Simulation summary

We ran r2SCAN+U shifted to the HSE06 gap on Ca1 Co1 O3 [P2$_{1}$/m, no. 11] and found that its index of refraction at 589 nm for light polarized 37° from the c-axis is 2.91, its n (λ = 589 nm, E at 21° to a) is 3.78 and its index of refraction along b at a wavelength of 589 nm is 4.57.
We ran r2SCAN+rVV10 shifted to the HSE06 gap on Rb5YO4 [Pmmn] and found that its RI at 589 nm (along a) is 1.74, its index of refraction along b at a wavelength of 589 nm is 1.74 and its real part of the refractive index for E ∥ c at 589 nm is 1.72.
When Rb2 S1 Se2 [Cmc2$_{1}$, no. 36] is calculated with r2SCAN+rVV10 shifted to the HSE06 gap, the RI at 589 nm (along a) is 2.70, the index of refraction along b at a wavelength of 589 nm is 2.00 and the real part of the refractive index for E ∥ c at 589 nm is 2.37.
When indium(I) tetraiodoindate(III) [Pnna, no. 52] is calculated with r2SCAN+rVV10 shifted to the HSE06 gap, the RI at 589 nm (along a) is 2.46, the index of refraction along b at a wavelength of 589 nm is 2.43 and the real part of the refractive index for E ∥ c at 589 nm is 2.42.
When La1 Pd1 Se3 Y1 [P2$_{1}$/m, no. 11] is calculated with r2SCAN shifted to the HSE06 gap, the n (λ = 589 nm, E at 25° to a) is 3.21, the index of refraction along b at a wavelength of 589 nm is 3.41 and the index of refraction at 589 nm for light polarized 12° from the c-axis is 3.70.
We ran r2SCAN+rVV10 shifted to the HSE06 gap on C$_{6}$H$_{6}$AgClN$_{4}$O$_{4}$ [P$\bar{1}$, no. 2] and found that its refractive index at 589 nm nearly normal to the bc plane is 1.60, its real part of the refractive index at 589 nm with the electric field 29° off the b axis is 1.83 and its index of refraction at 589 nm for light polarized 21° from the c-axis is 1.92.
When Ac1 Cs1 Mo2 O7 [P4/mmm, no. 123] is calculated with r2SCAN+U shifted to the HSE06 gap, the refractive index at 589 nm (E ⊥ c) is 2.36 and the real part of the refractive index for E ∥ c at 589 nm is 2.33.
When Sm2SCl4 [C2/c] is calculated with r2SCAN shifted to the HSE06 gap, the index of refraction along b at a wavelength of 589 nm is 2.08, the RI at 589 nm (along a) is 2.11 and the n(589 nm, E ⊥ ab) is 2.15.
We ran r2SCAN shifted to the HSE06 gap on K3 O8 Rb1 S2 [P$\bar{3}$m1, no. 164] and found that its refractive index at 589 nm (E ⊥ c) is 1.51 and its real part of the refractive index for E ∥ c at 589 nm is 1.52.
We ran r2SCAN shifted to the HSE06 gap on LiPm2IrO6 [P21/c] and found that its index of refraction at 589 nm for light polarized 55° from the c-axis is 2.10, its n (λ = 589 nm, E at 22° to a) is 2.06 and its index of refraction along b at a wavelength of 589 nm is 2.92.
We ran r2SCAN+U shifted to the HSE06 gap on Fe1 Hg1 Np1 O6 [P4$_{2}$nm, no. 102] and found that its refractive index at 589 nm (E ⊥ c) is 2.92 and its real part of the refractive index for E ∥ c at 589 nm is 2.85.
When As2 K4 Pd1 S8 [P$\bar{1}$, no. 2] is calculated with r2SCAN+rVV10 shifted to the HSE06 gap, the real part of the refractive index at 589 nm with the electric field 36° off the b axis is 2.15, the n (λ = 589 nm, E at 35° to a) is 2.19 and the index of refraction at 589 nm for light polarized 46° from the c-axis is 2.41.
When F2 Ni1 S6 [C2/m, no. 12] is calculated with r2SCAN+rVV10 shifted to the HSE06 gap, the real part of the refractive index for E ∥ c at 589 nm is 2.16, the index of refraction along b at a wavelength of 589 nm is 2.48 and the RI at 589 nm (along a) is 2.73.
When magnesium germanium diphosphide [P$\bar{4}$m2, no. 115] is calculated with r2SCAN shifted to the HSE06 gap, the refractive index at 589 nm (E ⊥ c) is 2.98 and the real part of the refractive index for E ∥ c at 589 nm is 3.25.
We ran r2SCAN+U shifted to the HSE06 gap on Cl2 Co1 F4 K2 [C2/m, no. 12] and found that its index of refraction along b at a wavelength of 589 nm is 1.74, its index of refraction at 589 nm for light polarized 8° from the c-axis is 1.75 and its refractive index at 589 nm nearly normal to the bc plane is 2.35.
We ran r2SCAN shifted to the HSE06 gap on BiCd2PaO6 [R3] and found that its refractive index at 589 nm (E ⊥ c) is 2.24 and its real part of the refractive index for E ∥ c at 589 nm is 2.22.